DFT results

Calculations on CaSnZn in P63mc with r²SCAN yield a calculated band gap of 0.0 eV.

Calculations on the (100) face of InNi2Te in Pbcm (thickness t = 7.9 Å) with PBEsol yield a calculated band gap of 0.0 eV.

With HSE12, we obtain for the (001) surface of Sr4O3F2 in C2/m (15.3 Å film) a calculated band gap of 4.9 eV.

With r²SCAN, we obtain for the (10-10) face of Ag5Cu in P-3m1 (thickness t = 12.3 Å) a calculated band gap of 0.0 eV.

With HISS, we obtain for a free-standing 2D crystal of HfO8W2 in P-3m1 (1-layer-thick film) a calculated band gap of 6.2 eV.

With HSE06, we obtain for AlGe5Ni4Ta2 in I4/mmm a calculated band gap of 0.0 eV.

With PBEsol, we obtain for C3NbTa2 in Cmcm a calculated band gap of 0.0 eV.

Calculations on Al2CuPtTi2 in P-6m2 with HSE06 yield a calculated band gap of 0.0 eV.